formula	space group	case	theory	remark	result
Sn-doped tetragonal HfO2 (P42/nmc) with 6.25% of the cation sites substituted	-	zero pressure, one Hf30Sn2O64 SQS	r2SCAN	not checked against measurements; the tetragonal cell has distorted in this method	shortest pseudocubic lattice parameter 5.070 Å; b_pc (a_pc ≤ b_pc ≤ c_pc) 5.096 Å; long-axis lattice parameter of the pseudocubic cell 5.248 Å
gas-phase abstraction reaction of GeCl2 with CH3 to give GeCl and CH3Cl	-	-	ωB97X-D3(BJ)	-	r(C–Cl) for the bond formed in the second product 1.77 Å; BO_Mayer(C–Cl) of the new bond in product 2 0.97; Hirshfeld charge on C in the second product -0.08 e
OH-terminated amorphous InGaZnO4 (6.9 OH nm⁻²)	-	MoO2Cl2 adsorbed, lateral cell area: 1.16 nm²	HSE06-D3(BJ)//r2SCAN+rVV10	not checked against measurements; one patch of a glass that a learned potential made; the adsorbed molecule has a nearly broken bond; the slab has a lower form	adsorption energy of the intact molecule, negative when bound -2.06 eV
α-cristobalite SiO2(101) with 4.9 single silanols per nm²	-	etch step (*O)SiF3 + H2O(g) → *OH + SiF3(OH)(g) (H2O breaking the last Si-O back bond), 1.63 nm² cell	rev-vdW-DF2//r2SCAN+rVV10	not checked against measurements	adsorption energy E_ads before reaction (negative = exothermic) -0.53 eV; reaction energy from separated reactants to separated products 0.30 eV; reaction energy from separated reactants to adsorbed products -0.35 eV; desorption energy E_des of the volatile product 0.65 eV
AlN(10-10) slab with each top Al terminated by a single NH2 and each top N by a single H	-	C atom (in C2H5Al; bonded to 3 H and C) of the adsorbed product of the step N-H* + N-AlEt2* → (N)2AlEt* + C2H6 (earlier: AlEt3 monomer binds at N-H and loses Et as C2H6), 1.08 nm⁻² coverage	PBEsol ΔSCF on r2SCAN+rVV10 geometries	not checked against measurements; the product may have lower forms	carbon 1s core-electron binding energy shift (ΔCEBE) relative to the C site bonded to 3 H and one C in gaseous Al(C2H5)3 -1.32 eV
wurtzite GaN with Lu on 8.33% of the cation sites	-	(0001) film at -1% biaxial strain, one quasi-random Ga44Lu4N48 cell, single domain	r2SCAN+rVV10	this method missed its lab check	clamped-film piezoelectric coefficient d33,f along the film normal 2.35 pm/V
hydroxylated m-HfO2(001) with 7.6 bridging OH groups per nm²	-	reaction O-H* + HfCl4 → O-HfCl3* + HCl (first ligand exchange), 1.06 nm² slab cell	r2SCAN+rVV10	-	d_Hf-O (new bond, final state) 1.98 Å
ferroelectric o-phase (Pca21) HfO2 (001) layer between two grounded Pd (111) contacts	-	8 cation monolayers, single-domain state, abrupt contacts to face-centred cubic Pd strained onto the film, P defined relative to centrosymmetric cubic fluorite	r2SCAN+rVV10	not checked against measurements	average out-of-plane polar cation–anion displacement in the bulk 0.29 Å
alpha-aluminum(III) oxide	-	defect pair of an oxygen vacancy and magnesium substituting for aluminum, charge 0, spin 1/2, about C1 symmetry, nucleus: Al with 5 O at 1.84 to 1.96 Å, with the most spin	r2SCAN on HSE06 geometries	-	²⁷Al C_Q 5.22 MHz; atomic spin population (Voronoi partitioning) 0.252 electrons
rutile tin(IV) oxide	-	arsenic substituting for tin, charge-state-specific ground-state geometry	HSE06	not checked against measurements	min eig(P_ij), elastic dipole tensor, q = +1, E_F − E_VBM = 0 (positive for expansion) -17.7 eV; middle eigenvalue of the elastic dipole tensor, charge state +1, E_F at the valence band maximum (positive for lattice expansion) -16.2 eV; largest principal elastic dipole component, q = +1, Fermi level referenced to and set at the VBM (positive sign for lattice dilation) -9.2 eV
the gas-phase protolysis Mo(CH2CHCH2)Cp(CO)2 + CH3OH → Mo(CH3O)Cp(CO)2 + CH3CHCH2	-	-	ωB97X-D3(BJ)	-	Mo–C bond distance (reacting bond, first reactant) 2.20 Å; Mo-C Mayer BO (reacting bond, reactant 1) 1.98; first reactant's Hirshfeld charge on molybdenum 0.38 e; reacting H-O bond distance in reactant 2 0.96 Å; BO_Mayer(H–O) of the reacting bond in reactant 2 0.98
methylated silica glass (SiCOH) with three Si atoms for every two methyl groups (simulation cell Si27C18O45H54)	-	reaction Si-CH3 + H2O → Si-OH + CH4 of one molecule with one Si-CH3 bond, at one 1.84 Å bond picked for a low product, with the attacked Si bonded to 3 O and 1 C, and the leaving C to 3 H and 1 Si at angles of 107°, 112° and 113° to the bond, at the transition state	r2SCAN+rVV10	the glass is a bond-switching model	imaginary frequency (rest of the glass fixed) 970 1/cm; Si–C distance for the scissile bond (attacked to departing atom) 2.13 Å; distance between the attacked Si and the O of the molecule 1.89 Å; O–H distance (O from the molecule, H the transferred atom) 1.30 Å; distance between the leaving-group carbon and the transferring hydrogen 1.30 Å
β-MgPd3	Pm-3m	r2SCAN structure	r2SCAN + spin-orbit coupling + Boltzmann transport with a constant mean free path	the same calculation in r2SCAN missed its lab check	ordinary Hall coefficient for ω_cτ ≪ 1 at 295 K (R_H < 0 for electrons) -0.330 ×10⁻¹⁰ m³/C
amorphous phase of In-Ga-Zn-O with 4:1:1 cation stoichiometry	-	O atom (of a hydroxyl; neighbours Ga at 2.00 Å (which has 6 O), In at 2.18 Å (6 O), In at 2.51 Å (6 O); H at 0.993 Å; 0.99 Å from the defect) at interstitial H (charge +1; as a hydroxyl; nearest metals Ga at 2.4 Å, In at 2.6 Å, In at 2.6 Å, In at 2.9 Å and Ga at 3.2 Å)	LAK ΔSCF on r2SCAN geometries	a learned potential made the glass; without the cell's charged background, about 0.2 eV higher per unit of positive charge	ΔBE(O 1s) relative to the O mean in the defect-free film 1.55 eV
0.25 ML O(fcc)/Ir(111)-(2×2)	-	N atom (bonded to N) of intact adsorbed N2, 0.98 nm⁻² coverage	r2SCAN on r2SCAN+rVV10 geometries	-	Bader effective charge of nitrogen in the ground state 0.38 e; final-state Bader charge of N, including the core-hole charge -0.56 e; Bader electrons gained by the adsorbate upon core-hole creation (overestimates the charge transfer) 0.95
wet chemical oxidation of the Si-Si bond in silicon (cluster model Si(OH)2F-SiH3) by aqueous HO2⁻	-	1 M etchant, +3 explicit H2O, multi-step oxidation	r2SCAN-D4/SMD//B3LYP-D4	this method missed its lab check	Gibbs free energy barrier at 25 °C (largest rise from the reactants or any preceding minimum) 26.4 kJ/mol; log10 of the Eyring rate constant per bond (s⁻¹) at 25 °C and 1 M etchant 8.2
insertion AlH(CH3)2(g) + SiF2(g) → Al(SiHF2)(CH3)2(g)	-	-	ωB97X-D3(BJ)	-	Al···H separation in the product after cleavage of this bond 3.46 Å; product Mayer bond order for the broken aluminum–hydrogen bond 0.00; length of the newly formed Al–Si bond in the product 2.47 Å; Mayer's bond order for the new aluminum-silicon bond in the reaction product 0.86; length of the newly formed Si–H bond in the product 1.49 Å; Mayer's bond order for the new silicon-hydrogen bond in the reaction product 0.93
breakdown of Sc(C2H5)I2 already adsorbed on Al/Sc-terminated Al3Sc(111) into ScI2* and C2H5*	-	-	optB88-vdW//rev-vdW-DF2	this method puts whole depositions too far uphill	surface reaction energy ΔE, each adsorbate in its own cell 0.24 eV
EtI adsorbed on Ru(0001), with a quarter layer of O in hcp hollows (2×2)	-	adsorbed without dissociation, 0.99/nm²	r2SCAN+rVV10	-	surface deformation energy 0.04 eV; adsorbate distortion energy 0.01 eV; interaction energy (E_int) of the distorted fragments, adsorbate and surface -1.47 eV; nonlocal dispersion component of E_ads -0.48 eV
a free-standing (111) film of 3 cation layers cut from monoclinic (P21/c) ZrO2	-	with 4 × (O replaced by 2 F) on each face per 49 Å² cell	r2SCAN+rVV10	not checked against measurements; the k-mesh can miss a band edge	average ionization potential of the two surfaces 9.75 eV; EA (average of both surfaces) 5.23 eV; calculated bandgap energy (counting any surface states) 4.5 eV
polar dissociation of an isolated Co(O)H molecule to CoH⁺ and O⁻ by electron impact	-	-	ωB97M-V//ωB97X-D3(BJ)	not checked against measurements; unsure, as CCSD(T) disagrees	thermodynamic energy threshold E_thr at 0 K 10.25 eV
gaseous MoEtCl3⁺	-	doublet, rearranged, cation of: trichloro(ethyl)molybdenum	ωB97X-D3(BJ)	-	energy of zero-point vibrations 1.887 eV
O-covered Mo(110) (0.50 ML, threefold sites, 2×1)	-	C atom (bonded to 3 H and N; one of 6 alike) of intact adsorbed ZrCp(NMe2)3, 0.89 nm⁻² coverage	PBEsol ΔSCF on r2SCAN+rVV10 geometries	its lab check passed, but had no case like this; at best metastable, as a reacted form is lower	C 1s binding energy (referenced to the Fermi level, calibrated to one measured line) 285.18 eV
few-layer WSe2 (5 layers, stacked AbA BaB AbA BaB AbA)	-	stacking written from the bottom layer up, anion sites capitalized	optB86b-vdW	not checked against measurements	vdW gap d_vdW between layers 1 and 2 from the bottom (atomic plane to atomic plane) 3.189 Å; vdW gap d_vdW between layers 2 and 3 from the bottom (atomic plane to atomic plane) 3.190 Å; vdW gap d_vdW between layers 3 and 4 from the bottom (atomic plane to atomic plane) 3.190 Å; vdW gap d_vdW between layers 4 and 5 from the bottom (atomic plane to atomic plane) 3.189 Å
H on O's site in a stack of amorphous HfO2 between Pt(111) electrodes	-	site coordinated to 2 Hf and 1 Pt, 1.9 Å from the electrode's surface plane at interface 1, 9.9×10¹³ cm⁻²	LAK	one site in one model; the defect moves or rebonds away from this site; run without spin	Bader electron transfer from the defect to the electrode 1.47; hydrogen Bader charge 0.53 e
Σ31 (651)[-111] symmetric tilt grain boundary in CsCl-type IrAl	-	-	LAK + Landauer transport	the same calculation in r2SCAN missed its lab check on pure metals' clean boundaries; may not be converged	resistance-area product 7.70 fΩ m²; electron reflection coefficient R (mean) 68.5 %; Landauer conductance per unit cross-sectional area 0.08895 ×10¹⁵ S/m²
protolytic elimination of HCl from TaCl5 + HCOOH to form Ta(HCOO)Cl4 in the gas phase	-	-	ωB97M-V//ωB97X-D3(BJ)	-	Eckart tunnelling correction κ for the highest-energy TS at 100 °C 1; Eckart tunnelling correction κ for the highest-energy TS at 200 °C 1; Eckart tunnelling correction κ for the highest-energy TS at 300 °C 1; Eckart tunnelling correction κ for the highest-energy TS at 400 °C 1
amorphous oxide of Ga and Zn in the atomic ratio 1:5	-	O atom (neighbours Ga at 1.81 Å (which has 4 O), Zn at 1.90 Å (4 O), Zn at 1.95 Å (3 O); 2.83 Å from the defect) at an O vacancy (charge +1; the missing O was bonded to 1 Ga and 3 Zn; nearest metals Zn at 1.4 Å, Zn at 2.1 Å, Zn at 2.2 Å, Ga at 2.3 Å and Zn at 3.4 Å)	r2SCAN	not checked against measurements; a learned potential made the glass; this form is never the stable one in HSE06	¹⁷O isotropic hfcc -37.8 MHz; ¹⁷O hyperfine coupling A_xx (smallest-magnitude principal value) -29.2 MHz; principal ¹⁷O hyperfine coupling constant of intermediate magnitude -29.3 MHz; ¹⁷O hyperfine principal value (largest in magnitude) -54.8 MHz
ScF3(100) surface at a six-coordinate site	-	reaction ScCl3* → Sc vacancy + ScCl3(g) at a top Sc atom (originally bonded to 6 F), lateral cell area of 1.62 nm²	ωB97M-V//r2SCAN+rVV10	not checked against measurements; a state may be metastable; includes a rearrangement of the surface; the vacancy's form may be peculiar to r2SCAN+rVV10	energy to desorb the etch product 4.34 eV
Si(100)-(2×1), with one H on each dimer atom	-	etch step (*O)(*Si)(*SiH)SiF + HF(g) + H2O(g) → (*O)(*Si)SiF2 + *SiH2 + H2O(g) (HF breaking the Si-Si dimer bond, with H2O as the proton's relay; O inserted in one of its back bonds), 1.18 nm² cell	rev-vdW-DF2//r2SCAN+rVV10	not checked against measurements	total adsorption energy of both molecules before reaction, negative if bound -0.83 eV; reaction energy from the separated reactants to the separated products -1.74 eV; reaction energy from the separated reactants to the adsorbed products, before desorption -1.93 eV; desorption energy of the volatile product 0.20 eV
Ni substituting for Si at the (011) twin boundary in MnP-type NiSi	-	3.01 solute atoms per nm²	r2SCAN	the solute's site lies off the boundary plane; the solute changed the boundary's structure	minimum Ni-Si distance 2.27 Å; shortest Ni-Ni contact 2.32 Å; QTAIM (Bader) atomic charge of the Ni solute -0.17 e; segregation-induced normal expansion of the grain boundary, relative to the undecorated boundary -0.14 Å
otherwise H-terminated 4H-SiC(0001) with bilayer steps	-	reaction CH3* + H* → CH4(g) (recombinative desorption) at an atom of a step's edge and the lower terrace's nearest (C-CH3 and Si-H), 2.62 nm² slab cell	r2SCAN+rVV10	-	zero-point vibrational energy correction to the barrier height -0.27 eV